Simulation summary

## SiTe (space group Pnma), (011) surface
r²SCAN+rVV10 results
γ_surf: 0.21 J/m^2